Simulation summary

hexagonal AuIn (P6_3/mmc), Pb substituting for In, 1 of 16 replaced by SevenNet-l3i5 (machine-learned potential) => energy of substitution 0.3 eV
tetragonal PtPd6Au (P4/mmm), Ni substituting for Pt, 1 of 4 replaced by r²SCAN+rVV10 => energy of substitution -0.1 eV
hexagonal Nb3CN2 (P-6m2), F substituting for N (site 2 of 3), 1 of 16 replaced by r²SCAN+D3(BJ) => energy of substitution 0.1 eV
Nb3Mn7FeIn (P3m1), Sc substituting for Nb (next to 3 In, 12 Mn and 1 Nb), 1 in 9 by vdW-DF-C09 (remark: doubtful: it includes the strain energy of another functional's geometry) => energy of substitution -0.1 eV